First-principles data

single Cu atom on freestanding monolayer h-BN with one N vacancy, deposited from above, final relaxed position, 71 atoms in the periodic sheet | HSE06+rVV10 on r2SCAN+rVV10 geometries | energy of the highest occupied state referenced to the atom-side vacuum level -4.67 eV | lowest unoccupied molecular orbital (LUMO) energy with respect to the vacuum on the atom's side of the sheet -2.09 eV
single Au atom on freestanding pristine hexagonal bilayer SiO$_{2}$, adsorption geometry, 84-atom sheet under periodic boundary conditions | HSE06+rVV10 on r2SCAN+rVV10 geometries | energy of the highest occupied state referenced to the atom-side vacuum level -5.95 eV | lowest unoccupied molecular orbital (LUMO) energy with respect to the vacuum on the atom's side of the sheet -4.18 eV
single W atom on bicrystalline freestanding monolayer h-BN, 21.8° tilt boundary, 5-7 ring structure with N-N bonds, deposited from above, final relaxed position, 96 atoms in the periodic sheet | r2SCAN+rVV10 (remark: the cell has a second, opposite boundary) | energy of the highest occupied state referenced to the atom-side vacuum level -3.87 eV | lowest unoccupied molecular orbital (LUMO) energy with respect to the vacuum on the atom's side of the sheet -2.21 eV
one Mn atom on free-standing monolayer h-BN with a divacancy, where it lands, in a periodic sheet of 70 atoms | HSE06+rVV10 on r2SCAN+rVV10 geometries | energy of the highest occupied state referenced to the atom-side vacuum level -5.54 eV | lowest unoccupied molecular orbital (LUMO) energy with respect to the vacuum on the atom's side of the sheet -2.88 eV